DFT results

Q: What does HISS give for HfCo₃B (Pm3̄m, cubic) (remark: doubtful: the average over energy may be far from the value at the Fermi level itself, and can even change the other way)?
A: The density of states within about 0.2 eV of the Fermi energy is 0.090 states/eV per atom.

Task: estimate the LDA result for MgCuZnCdSe₄ (I4̄, tetragonal).
Answer: density of states within about 0.2 eV of the Fermi energy 0.584 states/eV per atom

Q: What does revTPSS give for Sr2AgAl (Fm-3m)?
A: The density of states within about 0.2 eV of the Fermi energy is 0.810 states/eV per atom and the ⟨vF⟩ is 4.345 10⁵ m/s.

Q: What does r2SCAN give for Zr₂CuAs₄ (P4̄m2, tetragonal)?
A: The density of states within about 0.2 eV of the Fermi energy is 0.210 states/eV per atom.

Q: What does PBEsol give for FeMn₂Pt (P4/mmm, tetragonal) (remark: doubtful)?
A: The density of states within about 0.2 eV of the Fermi energy is 1.258 states/eV per atom, the ⟨vF⟩ is 2.598 10⁵ m/s, the spin polarisation near the Fermi level is 26.70 %, the Voigt–Reuss–Hill shear modulus is 152.7 GPa, the VRH Young's modulus is 367.9 GPa and the single-crystal elastic constant C11 is 327.8 GPa.

Task: estimate the SCAN result for ScRhAu₂ (P4/mmm, tetragonal).
Answer: density of states within about 0.2 eV of the Fermi energy 0.150 states/eV per atom

Task: estimate the HSE06 result for Zr2WTiSi4 (Pm).
Answer: density of states within about 0.2 eV of the Fermi energy 0.362 states/eV per atom

Task: estimate the LDA result for ZrTi2Se6 (P-3m1) (-3.6% uniaxial strain along [1-100], other dimensions held).
Answer: density of states within about 0.2 eV of the Fermi energy 0.297 states/eV per atom

Task: estimate the HSE06 result for PdIn2 (I4/mcm) (remark: doubtful).
Answer: density of states within about 0.2 eV of the Fermi energy 0.324 states/eV per atom

Q: What does PBEsol give for TaInS₂ (P6̄m2, hexagonal) (+2.4% uniaxial strain along [0001])?
A: The density of states within about 0.2 eV of the Fermi energy is 0.355 states/eV per atom, the ⟨vF⟩ is 5.225 10⁵ m/s, the direction-averaged Drude plasma frequency is 3.734 eV, the basal-plane Drude plasma energy ħω_p is 4.028 eV, the c-axis Drude plasma frequency is 3.062 eV and the orientationally averaged ρλ figure of merit is 21.71 10⁻¹⁶ Ω m².

Q: What does HSE06 give for ordered PdIn₀.₅Ga₀.₅ (P4/mmm, tetragonal) (remark: doubtful)?
A: The density of states within about 0.2 eV of the Fermi energy is 0.274 states/eV per atom and the ⟨vF⟩ is 9.924 10⁵ m/s.

Task: estimate the HISS result for PtNiGe₂Si₂ (R3̄m, rhombohedral) (+1.2% uniaxial strain along [0001]).
Answer: density of states within about 0.2 eV of the Fermi energy 0.249 states/eV per atom, energy relative to the unstrained structure 0.903 meV per atom and longitudinal stress in uniaxial tension (+) or compression (−) 1.274 GPa

Q: What does r²SCAN+D3(BJ) give for titanium ditelluride (P6₃mc, hexagonal)?
A: The density of states within about 0.2 eV of the Fermi energy is 0.436 states/eV per atom.

Task: estimate the r2SCAN result for TaW (Cmmm).
Answer: density of states within about 0.2 eV of the Fermi energy 0.744 states/eV per atom, ⟨vF⟩ 6.430 10⁵ m/s, Voigt–Reuss–Hill shear modulus 76.87 GPa, VRH Young's modulus 209.7 GPa, Poisson's ratio (Voigt–Reuss–Hill average) 0.364 and polycrystalline longitudinal sound velocity 4.471 km/s

Task: estimate the r2SCAN result for Mn₃Pb (P6₃/mmc, hexagonal).
Answer: density of states within about 0.2 eV of the Fermi energy 0.680 states/eV per atom, spin polarisation near the Fermi level -57.68 % and largest local spin magnetic moment μ_spin 4.060 μ_B

Q: What does LDA give for Ni₃Ga₂Al (P4/mmm, tetragonal)?
A: The density of states within about 0.2 eV of the Fermi energy is 0.410 states/eV per atom.

Task: estimate the HSE06 result for Sn₃Ge₄C (P3m1, trigonal).
Answer: density of states within about 0.2 eV of the Fermi energy 0.085 states/eV per atom

Task: estimate the AM05 result for AgPbBi (C2/m, monoclinic) (remark: doubtful: the cells may differ in a second way, such as a distortion that only some of them made, so their differences needn't come from the stated change).
Answer: density of states within about 0.2 eV of the Fermi energy 0.313 states/eV per atom

Q: What does LDA give for Pt₃Se₄Te₂ (P3m1, trigonal) (-0.8% uniaxial strain along [11-20])?
A: The density of states within about 0.2 eV of the Fermi energy is 0.333 states/eV per atom.

Task: estimate the LDA result for Cu₃Sn₄ (C2/m, monoclinic) (+3.38% shear strain between [100] and [010]).
Answer: density of states within about 0.2 eV of the Fermi energy 0.357 states/eV per atom, energy relative to the unstrained structure 2.631 meV per atom and shear stress 1.254 GPa

Task: estimate the LDA result for Ag3Ga (Pm-3m) (+0.8% biaxial strain in the (111) plane).
Answer: density of states within about 0.2 eV of the Fermi energy 0.302 states/eV per atom, ⟨vF⟩ 11.56 10⁵ m/s, energy relative to the unstrained structure 1.139 meV per atom and average in-plane stress (σxx + σyy)/2 (tensile > 0) 1.379 GPa

Task: estimate the HSE06 result for ordered GeS₁.₅Te₀.₅ (P3m1, trigonal).
Answer: density of states within about 0.2 eV of the Fermi energy 0.285 states/eV per atom

Task: estimate the SG4 result for AlRh (I4₁/amd, tetragonal).
Answer: density of states within about 0.2 eV of the Fermi energy 0.820 states/eV per atom, ⟨vF⟩ 3.975 10⁵ m/s, direction-averaged Drude plasma frequency 5.460 eV, basal-plane Drude plasma energy ħω_p 5.814 eV, c-axis Drude plasma frequency 4.674 eV and orientationally averaged ρλ figure of merit 7.755 10⁻¹⁶ Ω m²

Task: estimate the AM05 result for B2 CoGa.
Answer: density of states within about 0.2 eV of the Fermi energy 0.699 states/eV per atom and ⟨vF⟩ 2.699 10⁵ m/s

Q: What does LDA give for Ni₃Al₂Bi (P6̄m2, hexagonal)?
A: The density of states within about 0.2 eV of the Fermi energy is 0.404 states/eV per atom.

Task: estimate the PBEsol result for Ta₃TiRh₄ (I4/mmm, tetragonal).
Answer: density of states within about 0.2 eV of the Fermi energy 0.862 states/eV per atom, Voigt–Reuss–Hill shear modulus 83.37 GPa, VRH Young's modulus 224.9 GPa, single-crystal elastic constant C11 375.1 GPa, single-crystal elastic constant C12 153.9 GPa and single-crystal elastic constant C13 196.5 GPa

Task: estimate the r²SCAN+SOC result for HfWC (P31m, trigonal).
Answer: density of states within about 0.2 eV of the Fermi energy 0.386 states/eV per atom

Task: estimate the TASK result for ZrMoS₄ (Pm, monoclinic).
Answer: density of states within about 0.2 eV of the Fermi energy 0.494 states/eV per atom

Task: estimate the LDA result for CeFeGe₃ (I4mm, tetragonal) (at 7.5 GPa) (remark: doubtful: the average over energy may be far from the value at the Fermi level itself, and can even change the other way).
Answer: density of states within about 0.2 eV of the Fermi energy 0.917 states/eV per atom

Task: estimate the rev-vdW-DF2 result for NiCuSb₂ (P3̄m1, trigonal) (-1% biaxial strain in the (11-20) plane).
Answer: density of states within about 0.2 eV of the Fermi energy 0.409 states/eV per atom, ⟨vF⟩ 6.936 10⁵ m/s, energy relative to the unstrained structure 1.839 meV per atom and average in-plane stress (σxx + σyy)/2 (tensile > 0) -1.546 GPa

Task: estimate the r²SCAN+rVV10 result for MoNi₃ (P6₃/mmc, hexagonal).
Answer: density of states within about 0.2 eV of the Fermi energy 0.965 states/eV per atom

Q: What does vdW-DF-cx give for InSn (I4₁/amd, tetragonal)?
A: The density of states within about 0.2 eV of the Fermi energy is 0.500 states/eV per atom and the ⟨vF⟩ is 11.52 10⁵ m/s.